We ran PBEsol+DMFT on AlNiBa2 (R3m, No. 160) and found that its largest lasting moment of a d shell in the paramagnet is 0.060 μB, its largest instantaneous moment of a d shell is 0.929 μB and its mass enhancement of the quasiparticles is 1.072.